Simulation summary

magnetite (Fe₃O₄) in Fd-3m, +1.5% uniaxial strain along [001] | SevenNet-0 (machine-learned potential) (remark: without LO-TO splitting) | highest-frequency Γ mode without LO–TO splitting: 558 1/cm; vs experiment: unstrained Fe3O4 (magnetite, Fd-3m): highest zone-centre phonon = 668 cm⁻¹ (single crystal, A1g, highest of the Raman-active modes, polarized Raman)
PtN₂O₂ in R-3m, +1.5% biaxial strain in the (0001) plane | LDA (remark: doubtful: it relaxed to a cell whose proportions differ from the given one's by over 8%) | strain-induced change in total energy: 4.649 meV/atom | average in-plane stress (tensile positive): 4.012 GPa
Ta₄GeP₃ in C2 | LDA | density of states within about 0.4 eV of the Fermi energy: 0.492 states/eV per atom
SnGe₃ in R3m, +1% biaxial strain in the (0001) plane | TPSS | density of states within about 0.2 eV of the Fermi energy: 0.063 states/eV per atom
Hf₃Sc₃Ru₄Ga₂ in I4/mmm | PBEsol | density of states within about 0.4 eV of the Fermi energy: 0.335 states/eV per atom | Hill-averaged shear modulus GH: 77.24 GPa | polycrystalline Young's modulus (Hill): 197.8 GPa | maximum zone-centre vibrational frequency of the computational cell: 286.2 1/cm | E_mix (ref. Sc₃Ru₂Ga and Hf₃Ru₂Ga, both P4/mmm): -51.90 meV/atom | Poisson's ratio (Hill): 0.280
Ti₄O in Pm-3m | LDA | density of states within about 0.2 eV of the Fermi energy: 0.795 states/eV per atom
SiSn in P3m1 | LDA | formation energy: 0.16 eV/atom
Mg3ZnSn2O8 in P-3m1 | HSE06+BSE | BSE refractive index at 589 nm: 2.025
ZrNiCu in I4mm, on the lattice of TiNiCu | HSE06 (remark: doubtful: the k-mesh, or the interpolation on it, may be too coarse) | density of states within about 0.2 eV of the Fermi energy: 0.333 states/eV per atom | Fermi-surface average of vF: 5.902 10⁵ m/s
NiAu₇ in Fm-3m | HISS | theoretical band gap: 0.00 eV
Sc2NiZn3 in R-3m | r2SCAN | density of states within about 0.2 eV of the Fermi energy: 0.621 states/eV per atom | orientationally averaged unscreened plasma frequency: 4.698 eV | intraband plasma energy for polarisation parallel to the basal plane: 4.782 eV | ωp ∥ c: 4.526 eV | ρ0λ averaged over transport directions: 10.83 10⁻¹⁶ Ω m² | ab-plane ρ × λ: 10.54 10⁻¹⁶ Ω m²
SrVF₆ in R-3m, +2% biaxial strain in the (11-20) plane, other dimensions held | r2SCANh | theoretical band gap: 2.29 eV